DFT results

[HSE06 on r²SCAN+rVV10 geometries] PtSe2 monolayer supported on a polar α-In2Se3-like Al2Se3 monolayer, 1×1 on 1×1 cells, the polar layer strained to fit, the polar layer's dipole towards PtSe2, which lies on its fourfold side (remark: not checked against measurements): VB maximum at 0.20 of the Γ-to-M segment (upper vacuum level set to zero) = -5.081 eV, proportion of the valence-band-edge state localised in layer 1 from the bottom = 100 %, proportion of the valence-band-edge state localised in layer 2 from the bottom = 0.00 %, CBM with respect to the top-surface vacuum level (at 0.44 of the distance from Γ to M) = -4.143 eV, projected weight of the lowest-energy conduction band state on layer 1 from the bottom = 2 %, projected weight of the lowest-energy conduction band state on layer 2 from the bottom = 98 %
[LDA] WSe2 stack of 6 layers with layer stacking AbA BcB CaC AbA BcB AbA, sites lettered from the bottom, sites lettered from the bottom, anions in capitals (remark: not checked against measurements): VBM relative to the vacuum level above = -5.049 eV, conduction band edge E_c relative to the vacuum level on the upper side = -4.172 eV